Calculated properties

## LuBr₂Cl (space group #12)
r2SCAN+rVV10 results
absolute value of the nuclear quadrupole coupling constant of bromine: 83.8 MHz
Br NQR frequency ν_NQR (highest line): 42.1 MHz
electric field gradient (EFG) Vzz at chlorine nuclei: -4.85 ×10²¹ V/m²
electric field gradient asymmetry η at the chlorine nucleus: 0.42
absolute value of the nuclear quadrupole coupling constant of chlorine: 9.59 MHz
Cl NQR frequency ν_NQR (highest line): 4.93 MHz

## Ba8Pd5Ag (space group I-4)
r2SCAN results
ωp: 2.03 eV
root mean square (RMS) electron velocity on the Fermi surface: 2.64 ×10⁵ m/s
ρ0λ product: 37.5 ×10⁻¹⁶ Ω m²
ωp,min: 2.01 eV
largest intraband plasma frequency: 2.04 eV
ρλ product along the best axis: 37.1 ×10⁻¹⁶ Ω m²